orthorhombic Cu1 Mo1 [Amm2, no. 38] | vdW-DF-C09 | theoretical energy band gap 0.00 eV
tetragonal Al2 Fe3 Ga1 [P4/mmm, no. 123], -3.6% equibiaxial strain in (001), other strain components zero | v2-sregTM | theoretical energy band gap 0.00 eV
orthorhombic Ba1 Ge3 Pt1 [Fmm2, no. 42] | LDA | theoretical energy band gap 0.00 eV
monoclinic As4 Ga3 In2 Sb1 [Cm, no. 8] | HSE03 | theoretical energy band gap 0.45 eV
tetragonal Ga4 Si1 [I4/m, no. 87] | HSE06 | theoretical energy band gap 0.00 eV
orthorhombic ordered BeTe₀.₇₅Se₀.₂₅ [Amm2, no. 38], under biaxial strain of +1% in the (010) plane | HSE06 | theoretical energy band gap 2.51 eV
orthorhombic B1 Cr1 [Cmcm, no. 63], [001]–[010] shear strain: +2.25% | HSE06 | theoretical energy band gap 0.00 eV [measured: unstrained B1 Cr1 (orthorhombic, Bf type, Cmcm): band gap = 0 eV (metallic, no gap)]
GaNbO4 [I-4] | HSE06 | theoretical energy band gap 6.57 eV
hexagonal Ag1 As1 Y1 [P6₃/mmc, no. 194] | TM | theoretical energy band gap 0.00 eV
hexagonal Ba1 O1 [P6₃/mmc, no. 194], initial structure: wurtzite | PBEsol | theoretical energy band gap 2.15 eV [measured: Ba1 O1 (rocksalt, Fm-3m): band gap = 4.0 eV]
Hg3STeSe [Cc] | optB86b-vdW | theoretical energy band gap 0.00 eV
monoclinic O8 P2 Sr1 Zr1 [C2/m, no. 12], same cell size and shape as SrZrAs₂O₈ | TM | theoretical energy band gap 3.95 eV
tetragonal Mg1 P1 Rb1 [P4/nmm, no. 129] | HSE06 | theoretical energy band gap 2.31 eV
monoclinic Ca1 P4 Sr2 Zn2 [C2/m, no. 12] | r2SCAN+rVV10 | theoretical energy band gap 0.00 eV
trigonal Be1 Mg3 Se1 Te3 [P3m1, no. 156] | PBEsol | theoretical energy band gap 1.79 eV
PtN2O2 [R-3m] | CAM-B3LYP+SOC | theoretical energy band gap 6.65 eV